First-principles data

r2SCAN meta-GGA gives ordered Ti0.75Zr0.25N (space group #12) an avg. NN distance at the Ti site (6 neighbors) of 2.152 Å.

PBE+D3(BJ) gives PtTiS2Se2 (space group #10) an avg. NN distance at the Ti site (6 neighbors) of 2.477 Å.